The band of the symmetric N-C stretch of CH3 bonded to N (mixed with the rock of CH3 bonded to N; Si-N stretch of N bonded to two C and Si; the higher in wavenumber of 2 such; one mode per cell) at the reacting site after the step O-SiMe3* + SiH(NMe2)3 → O-SiH(NMe2)2* + SiMe3(NMe2) (earlier: SiMe3(NMe2) binds at O-H and loses NMe2 as HNMe2) on α-cristobalite SiO2(101) surface with 4.9 single silanol groups per nm² (1.6 nm² cell) was studied in r2SCAN+rVV10 (remark: such values missed their lab check in r2SCAN+rVV10; the product may have lower forms), where its harmonic vibrational frequency equals 1019 1/cm and its harmonic frequency with H replaced by D equals 856 1/cm. The band of the bend of OH bonded to two Hf (the highest in wavenumber of 3 such; 3 modes per cell) at the reacting site before the step O-H* + MoO2Cl2 → O-MoO2Cl* + HCl on hydroxylated (001) face of monoclinic-phase HfO2 with bridge-bonded OH at an areal density of 7.6 nm⁻² (1.1 nm² cell) was studied in r2SCAN+rVV10 (remark: such values missed their lab check in r2SCAN+rVV10), where its intensity-weighted band centre (harmonic) equals 1104 1/cm and its harmonic frequency with H replaced by D equals 800 1/cm.